DFT results

Calculations on a (100)-oriented surface of orthorhombic Ge2NiPd in #31 (t_film = 8.8 Å) with r2SCAN meta-GGA yield a density of states within about 0.2 eV of the Fermi level of 0.469 states/eV per atom.
With LDA+U, we obtain for rhombohedral ordered PbZr0.5Ti0.5O3 in #160 a volume of 13.0 Å³ per atom.